DFT results

According to r2SCAN, FeCoNi4 [P21/m] has a net magnetization of 1.36 T and a spin polarization at the Fermi level of -73 %.

At the r2SCAN level, matlockite (lead chlorofluoride) shows a m*_DOS (electrons) of 0.45 m₀, a 300 K effective density of conduction-band states NC of 7.7e+18 cm⁻³, a ΔE to next CB of 1.53 eV, a hole effective mass of 1.2 m₀, a m*_DOS,h of 6.1 m₀ and a NV (300 K) of 3.8e+20 cm⁻³.

According to r²SCAN+U, RbU(PO4)2 [P-3m1] has an average Bader volume per Rb atom of 28.4 Å3, an average Bader volume per U atom of 15.6 Å3, an average Bader volume per P atom of 3.0 Å3 and an average Bader volume per O atom of 18.1 Å3.

At the r2SCAN level, TiCo4Rh [F-43m] shows a bare Drude plasma energy of 3.15 eV, an energy of the lowest plasmon mode of 9.51 eV, a Q_LSP (−ε′/ε″) at 633 nm of 0.23, a total solar absorptance of an opaque surface of 34 %, a visible light transmittance of a 10 nm film of 20 % and a mean imaginary part of the interband dielectric function from 800 to 2500 nm of 74.